DFT results

Hf$_2$MoO$_8$Zr (P2, no. 3) | PBE | average volume per atom: 14 Å^3/atom
CaCdMg$_2$Se$_4$ (Cm, no. 8), keeping the Mg$_2$CdCaS$_4$ lattice | r2SCAN | mean distance to the closest neighbouring atom: 2.581 Å | mean bond length between the Se site and its 4 nearest neighbours: 2.690 Å
ordered InTe$_{0.5}$Se$_{0.5}$ (R3m, no. 160) | PBE+D3(BJ) (remark: without LO-TO splitting) | highest optical phonon frequency at Γ: 206 1/cm
CuMg$_2$O$_4$Zn (P4mm, no. 99) | MACE-MPA-0 (machine-learned potential) | average volume per atom: 10 Å^3/atom